{"compound": "FeNi2", "space_group": "I4/mmm", "method": "PET-OMat-S (machine-learned potential)", "formation energy [eV/atom]": -0.05}
{"compound": "triclinic Mn2CuAs2O8", "space_group": "P-1, no. 2", "method": "optB88-vdW", "remark": "doubtful: it includes the strain energy of another functional's geometry", "formation energy [eV/atom]": -1.24}
{"compound": "orthorhombic Ti2MoWAg6Al6", "space_group": "Fmmm, no. 69", "method": "rMS-RPBEl", "remark": "doubtful: it includes the strain energy of another functional's geometry", "formation energy [eV/atom]": 0.11}
{"compound": "Mg7PbS4Se2Te2", "space_group": "I4mm", "method": "hybrid DFT (HSE06)", "remark": "doubtful: it includes the strain energy of another functional's geometry", "formation energy [eV/atom]": -1.15}
{"compound": "monoclinic BaCuCrTe3", "space_group": "P21/m, no. 11", "method": "DFT (r2SCAN)", "formation energy [eV/atom]": -0.89}
{"compound": "Ba4AgAuO4F2", "space_group": "C2/m", "method": "SevenNet-0+D3(BJ) (machine-learned potential)", "formation energy [eV/atom]": -2.34}
{"compound": "rhombohedral As3SeS2Cl3", "space_group": "R3, no. 146", "method": "MACE-MPA-0+D3(BJ) (machine-learned potential)", "formation energy [eV/atom]": -0.46}
{"compound": "tetragonal Ti2IrGe2", "space_group": "P4/mnc, no. 128", "method": "hybrid DFT (HSE06)", "remark": "doubtful: it includes the strain energy of another functional's geometry", "formation energy [eV/atom]": -0.72}
{"compound": "tetragonal ScZrTe", "space_group": "P4/nmm, no. 129", "method": "vdW-DF", "remark": "doubtful: it includes the strain energy of another functional's geometry", "formation energy [eV/atom]": -0.61}
{"compound": "orthorhombic Ta6Mo3W2Co", "space_group": "Immm, no. 71", "method": "DFT (r2SCAN)", "formation energy [eV/atom]": -0.13}
{"compound": "TaMo10", "space_group": "C2/m", "method": "r2SCAN+SOC", "formation energy [eV/atom]": -0.05}
{"compound": "La10ZnAgPb6", "space_group": "P-31m", "method": "DFT (r2SCAN)", "formation energy [eV/atom]": -0.69}
{"compound": "orthorhombic SrCaScAg4Ge3", "space_group": "I212121, no. 24", "method": "hybrid DFT (HSE06)", "remark": "doubtful: it includes the strain energy of another functional's geometry", "formation energy [eV/atom]": -0.31}
{"compound": "SnPbCd8Se2Te8", "space_group": "Cmmm", "method": "BLYP", "remark": "doubtful: it includes the strain energy of another functional's geometry", "formation energy [eV/atom]": -0.27}
{"compound": "orthorhombic TaNb2Ru3GeSi2", "space_group": "Amm2, no. 38", "method": "hybrid DFT (HSE06)", "remark": "doubtful: it includes the strain energy of another functional's geometry", "formation energy [eV/atom]": -0.70}
{"compound": "orthorhombic Sc3SeS2", "space_group": "Immm, no. 71", "method": "DFT (r2SCAN)", "formation energy [eV/atom]": -2.03}
{"compound": "trigonal CdZn3Se2Te2", "space_group": "P3m1, no. 156", "method": "PET-OMat-S (machine-learned potential)", "formation energy [eV/atom]": -0.53}
{"compound": "orthorhombic CoCuInBi", "space_group": "Pmn21, no. 31", "method": "PET-OMat-S (machine-learned potential)", "formation energy [eV/atom]": 0.18}
{"compound": "tetragonal Mg4ZrAg5", "space_group": "P4/mmm, no. 123", "method": "r2SCAN+SOC", "remark": "doubtful: it includes the strain energy of another functional's geometry", "formation energy [eV/atom]": -0.17}
{"compound": "orthorhombic LaZrCu", "space_group": "Cmcm, no. 63", "method": "vdW-DF", "remark": "doubtful: it includes the strain energy of another functional's geometry", "formation energy [eV/atom]": -0.05}
{"compound": "CaRhBi2", "space_group": "P4/nmm", "method": "DFT-PBEsol", "formation energy [eV/atom]": -0.51}
{"compound": "orthorhombic Y2GeSb", "space_group": "Cmcm, no. 63", "method": "r2SCAN+SOC", "formation energy [eV/atom]": -1.14}
{"compound": "orthorhombic SrCuO2", "method": "hybrid DFT (HSE06)", "remark": "doubtful: it includes the strain energy of another functional's geometry", "formation energy [eV/atom]": -1.67}
{"compound": "monoclinic SnZrPtSTe4Se", "space_group": "Cm, no. 8", "method": "DFT (r2SCAN)", "formation energy [eV/atom]": -0.61}